Calculated properties

bare p(2×2) reconstruction of Ge(100), dimers buckled, reaction Ti(NMe2)3* → Ti(NMe2)2* + NMe2* (further dissociation; following Ti(NMe2)4 → Ti(NMe2)3* + NMe2*; the grafted Ti is bonded to one Ge of the surface), surface cell area 1.28 nm² | r2SCAN+rVV10 (remark: the reference surface isn't in its lowest form) | transition-state interatomic distance of the N–Ge bond made in the reaction: 2.08 Å | R(Ti-N) in the transition-state geometry, bond broken: 3.05 Å | lower bound on the imaginary mode frequency at the first-order saddle point: 72 cm^-1